| crystal | method | shortest bond from adsorbate Ru to surface Ru [Å] | shortest bond from adsorbate C to surface Ru [Å] | longest C-C bond length within the adsorbate [Å] | longest Ru-C bond length within the adsorbate [Å] |
|---|---|---|---|---|---|
| Ru(cyclo[C(CH(CH2)(CH3))CHCHC(CH3)CHCH]) adsorbed on Ru(10-15) | rev-vdW-DF2 | 2.46 | 2.10 | 1.54 | 2.31 |